Simulation summary

Ca$_{3}$La$_{3}$Rh$_{3}$PdPt$_{2}$ in #5 / r2SCAN meta-GGA / average nearest-neighbor distance around Pt (CN = 9) 2.983 Å / average nearest-neighbor distance around Pd (CN = 9) 2.999 Å